Computed values

Task: estimate the LDA result for a neutral V<sub>Cl</sub> center in Sb<sub>3</sub>O<sub>4</sub>Cl (P2/c, no. 13) (32-atom simulation cell, with respect to the elemental phases) (remark: doubtful: it includes the strain energy of another functional's geometry).
Answer: formation energy 3.59 eV

Q: What does r2SCAN give for Li<sub>2</sub>SiS<sub>3</sub> (Cc, no. 9)?
A: The formation energy is -1.23 eV per atom.

Q: What does r2SCAN give for the (10-11) surface of WRh3 (P63/mmc) (9.6 Å film)?
A: The work function is 4.60 eV.

Q: What does HSE06 give for the (010) surface plane of Sc<sub>5</sub>As<sub>4</sub>Se (Immm, no. 71) (10.8 Å slab)?
A: The computed band gap is 0.00 eV.

Q: What does PBEsol give for S substituting for O (next to 1 Ge, 1 Hf and 1 Sn) in HfSnGe2O8 (C2/m) (1 in 24)?
A: The substitution energy is 4.67 eV.

Q: What does r2SCAN give for the (100) surface plane of ordered GaP<sub>0.4</sub>Sb<sub>0.6</sub> (Imm2, no. 44) (6.2 Å slab)?
A: The electron affinity is 4.75 eV.

Q: What does MACE-MPA-0 (machine-learned potential) give for Al<sub>3</sub>Cu<sub>3</sub>Ni<sub>3</sub>Nb<sub>2</sub>Ti (Imm2, no. 44)?
A: The bulk modulus is 166 GPa.

Q: What does OFR2 give for the (110) surface plane of Pt<sub>2</sub>La<sub>3</sub>Si<sub>4</sub> (C2/m, no. 12) (7.8 Å slab)?
A: The work function is 3.38 eV.